DFT results

* low-cristobalite SiO<sub>2</sub> (101) facet terminated by single silanols at 4.9/nm², Br atom (in Br3Hf; bonded to Hf; accepting an H bond from O; one of 3 alike) of the adsorbed product of the step O-H* + HfBr4 → O-HfBr3* + HBr, θ = 0.61 nm⁻²: HSE06 ΔSCF on r2SCAN+rVV10 geometries (remark: not checked against measurements; the product may have lower forms) core-level Br 3d5/2 binding-energy shift (relative to Br bonded to Hf in gaseous HfBr4) -1.16 eV
* gas-phase dissociation AlMe(hfac) → Al(hfac) + CH3, hfac: hexafluoroacetylacetonato: B2GP-PLYP-D3(BJ)//ωB97X-D3(BJ) (remark: not checked against measurements) bond dissociation energy at 0 K 2.95 eV